DFT results

We ran MACE-MPA-0 (machine-learned potential) on MoCoNi2 (Cmcm) and found that its Hill-averaged shear modulus GH is 106.8 GPa, its Young's modulus (Voigt–Reuss–Hill average) is 277.9 GPa, its ν (Hill average) is 0.300, its longitudinal sound speed in the polycrystalline material is 6.254 km s⁻¹, its aggregate shear-wave velocity VS is 3.340 km s⁻¹ and its θD from elastic constants is 487.9 K.
When YAgPb2S4 (P2/m) is calculated with DFT-PBEsol, the Hill-averaged shear modulus GH is 26.93 GPa, the Young's modulus (Voigt–Reuss–Hill average) is 71.56 GPa, the highest Γ-point phonon frequency of the simulation cell is 282.3 1/cm, the ν (Hill average) is 0.329, the longitudinal sound speed in the polycrystalline material is 3.977 km s⁻¹ and the aggregate shear-wave velocity VS is 2.008 km s⁻¹.
When Mg4Pd5Au (P4/mmm) is calculated with PET-MAD-S 1.6 (machine-learned potential) (remark: doubtful: the cell is unstable against strain in DFT), the Hill-averaged shear modulus GH is 27.44 GPa, the Young's modulus (Voigt–Reuss–Hill average) is 75.37 GPa, the elastic stiffness constant C11 is 104.3 GPa, the elastic stiffness constant C12 is 96.12 GPa, the elastic stiffness constant C13 is 92.74 GPa and the elastic stiffness constant C33 is 125.8 GPa.
We ran PET-OMat-S (machine-learned potential) on ordered WRu3Si0.5Ge1.5 (I4mm) and found that its Hill-averaged shear modulus GH is 97.54 GPa, its Young's modulus (Voigt–Reuss–Hill average) is 258.2 GPa, its highest Γ-point phonon frequency of the simulation cell is 308.8 1/cm, its formation energy referenced to the P4/mmm phases of WRu3Si2 and WRu3Ge2 is 9.051 meV atom⁻¹, its ν (Hill average) is 0.324 and its longitudinal sound speed in the polycrystalline material is 5.575 km s⁻¹.
When Co3NiIn12 (Amm2) is calculated with PET-OMat-S (machine-learned potential), the Hill-averaged shear modulus GH is 30.05 GPa, the Young's modulus (Voigt–Reuss–Hill average) is 78.23 GPa, the highest Γ-point phonon frequency of the simulation cell is 222.9 1/cm, the formation energy referenced to the P42/mnm phases of CoIn3 and NiIn3 is 0.782 meV atom⁻¹, the ν (Hill average) is 0.302 and the longitudinal sound speed in the polycrystalline material is 3.669 km s⁻¹.
We ran SevenNet-l3i5 (machine-learned potential) on Rh4Cu3NiAl4 (Amm2) and found that its Hill-averaged shear modulus GH is 19.74 GPa, its Young's modulus (Voigt–Reuss–Hill average) is 54.68 GPa, its highest Γ-point phonon frequency of the simulation cell is 412.9 1/cm, its ν (Hill average) is 0.385, its longitudinal sound speed in the polycrystalline material is 3.968 km s⁻¹ and its aggregate shear-wave velocity VS is 1.717 km s⁻¹.
When Zr3Ti3CoSeS (P-6) is calculated with MACE-MPA-0 (machine-learned potential), the Hill-averaged shear modulus GH is 58.52 GPa, the Young's modulus (Voigt–Reuss–Hill average) is 154.7 GPa, the highest Γ-point phonon frequency of the simulation cell is 274.0 1/cm, the formation energy referenced to the P-62m phases of Zr3Ti3CoSe2 and Zr3Ti3CoS2 is -2.556 meV atom⁻¹, the ν (Hill average) is 0.322 and the longitudinal sound speed in the polycrystalline material is 5.881 km s⁻¹.
We ran PBE0 on ZnCoTe2O6 (P21/c) and found that its Hill-averaged shear modulus GH is 49.35 GPa, its Young's modulus (Voigt–Reuss–Hill average) is 124.5 GPa, its highest Γ-point phonon frequency of the simulation cell is 733.7 1/cm, its largest on-site spin moment is 2.701 μ_B, its formation energy referenced to the Pnma phases of CoTeO3 and ZnTeO3 is 0.012 meV atom⁻¹ and its ν (Hill average) is 0.261.